Calculated properties

formula  method  remark  result
gas-phase reaction between RhCl3 and SiHCl yielding the insertion product Rh(SiHCl2)Cl2  PBE0-D3(BJ)//ωB97X-D3(BJ)  the same calculation in ωB97M-V missed its lab check on activation energies; a ground state's spin is unsure  ΔH_TS (298 K, singlet, step 2 of 2, vs. separated reactants) -381.7 kJ mol⁻¹
homogeneous gas reaction in which ReCl5 and BH3 swap ligands to yield ReHCl4 and BH2Cl  PBE0-D3(BJ)//ωB97X-D3(BJ) (ωB97X-V for some structures)  not checked against measurements; strong spin-orbit coupling is left out  H(TS) − H(separated reactants) at 298 K for triplet step 1 of 2 -11.2 kJ mol⁻¹